{"formula": "distorted form of the adsorbate-free c-TaN(100) surface", "case": "C atom (bonded to H, N and 2 C; one of 2 alike) of intact adsorbed SiH3(NiPr2), coverage 0.65 per nm²", "xc": "r2SCAN ΔSCF on r2SCAN+rVV10 geometries", "remark": "its lab check passed, but had no case like this; the thin slab distorts; the surface is metastable, as it has a lower form; the slab is probably too thin, so it may be 0.4 eV off; at best metastable, as a reacted form is lower; the hole is probably overscreened in this small cell", "C 1s BE (vs. EF, one-point calibration to experiment) [eV]": 286.62}